DFT results

crystal; space group; functional; density of states within about 0.2 eV of the Fermi energy [states/eV per atom]
TaVGe; I4/mmm; DFT-LDA; 0.574